The reaction O-H* + ZrCl4 → O-ZrCl3* + HCl at a full inhibitor layer of (dimethylamino)trimethylsilane (bound by SiMe3(NMe2) + H* → SiC3H9* + C2H7N; 2.5 per nm²) on amorphous HfO₂ with 6.7 OH/nm² (1.19 nm² cell, gas at 10 Pa) was studied in transition-state theory on r2SCAN+rVV10 (remark: not checked against measurements; one patch of a glass that a learned potential made; with estimated vibrations), where its activation energy of the reaction from the adsorbed state, from the local Arrhenius slope at 250 °C equals 0.91 eV, its base-10 logarithm of the Arrhenius A factor for reaction from the adsorbed precursor state in s⁻¹ at 250 °C equals 13.1, its lg(k/s⁻¹) for the reaction starting from the adsorbed state, 250 °C equals 4.3, its log10 of the rate constant of the reverse reaction in s⁻¹ at 250 °C equals 10.2 and its log10 of the probability of reaction per gas-surface collision at 250 °C equals -3.0.
Within transition-state theory on optB88-vdW//r2SCAN+rVV10, the reaction [C2H5S]* + Ru(EtCp)2 → EtCp* + [C2H5S]Ru(EtCp) (Ru(EtCp)2 = bis(ethylcyclopentadienyl)ruthenium) at a full inhibitor layer of ethanethiol (bound by EtSH → C2H5S* + ½ H2; 5.0 per nm²), less one molecule per cell, on bare TiN(100) (1.78 nm² cell, gas at 10 Pa) (remark: not checked against measurements; from a constrained structure, not a true saddle; with estimated vibrations) is found to have an activation energy of the reaction from the adsorbed state, from the local Arrhenius slope at 250 °C of 2.14 eV, a lg(k/s⁻¹) for the reaction starting from the adsorbed state, 250 °C of -7.1 and a log10 of the probability of reaction per gas-surface collision at 250 °C of -25.2.
Within transition-state theory on rev-vdW-DF2//r2SCAN+rVV10, the reaction O-H* + GaMe3 → O-GaMe2* + CH4 (GaMe3 = trimethylgallium) at a full inhibitor layer of (dimethylamino)trimethylsilane (bound by SiMe3(NMe2) + H* → SiC3H9* + C2H7N; 2.8 per nm²) on amorphous SiO2 with 4.1 OH per nm² (1.45 nm² cell, gas at 10 Pa) (remark: not checked against measurements; one patch of a glass that a learned potential made; the slab has a lower form; with estimated vibrations) is found to have an activation energy of the reaction from the adsorbed state, from the local Arrhenius slope at 250 °C of 1.53 eV, a lg(k/s⁻¹) for the reaction starting from the adsorbed state, 250 °C of -5.8, a log10 of the rate constant of the reverse reaction in s⁻¹ at 250 °C of -5.7 and a log10 of the probability of reaction per gas-surface collision at 250 °C of -19.1.